First-principles data

Task: estimate the r2SCAN + T-matrix and Boltzmann transport result for W at the Zn position (WZn) in IGZO (R3m) (ordered model, charge +4, no free-carrier scattering, averaged over directions) (remark: this method missed its lab check on dopants that give free carriers; the defect's scattering is probably a little low; the real, disordered material conducts heat much less well).
Answer: lattice thermal conductivity (LTC) with 1 × 10^17 defects/cm^3 at T = 300 K 24.7 W/mK, κph (T = 300 K, n_def = 1 × 10¹⁸ cm⁻³) 24.4 W/mK, lattice thermal conductivity κl (300 K, 1e19 defects/cm³) 22.3 W/mK, κL at 300 K with 1 × 10²⁰ defects/cm³ 15.1 W/mK and lattice part of the thermal conductivity at 300 K with 1 × 10²¹ defects per cm³ 7.29 W/mK